Simulation summary

HSE06 (partly with r2SCAN force constants) + T-matrix and Boltzmann transport predicts that the Na interstitial (Na_i) in bixbyite In2O3 in Ia-3 (charge +1, no free-carrier scattering, 1e20 defects/cm³) (remark: the same calculation in r2SCAN missed its lab check on dopants that give free carriers; the defect's scattering is probably a little low) has a κph at 300 K for a 20 nm phonon-boundary scattering length of 3.49 W m⁻¹ K⁻¹, a κph at 300 K for a 100 nm phonon-boundary scattering length of 5.65 W m⁻¹ K⁻¹ and a κph at 300 K for a 1000 nm phonon-boundary scattering length of 9.37 W m⁻¹ K⁻¹.